Task: estimate the DFT-r2SCAN result for Pb$_{6}$Si$_{3}$C in R3m.
Answer: volume 29.9 Å³/atom

Q: What does DFT (LDA) give for Li$_{2}$Au in Immm?
A: The density of states within about 0.2 eV of the Fermi level is 0.280 states/eV per atom and the mean Fermi velocity is 7.864 10⁵ m/s.

Q: What does DD-PBE0 give for Na$_{6}$O$_{2}$ClBr in Cmmm?
A: The calculated smallest direct gap is 4.822 eV.

Task: estimate the HSE06+BSE result for MgGeN$_{2}$ in R$\bar{3}$m (+1% uniaxial strain along [1-100]).
Answer: refractive index at 589 nm with excitons 2.508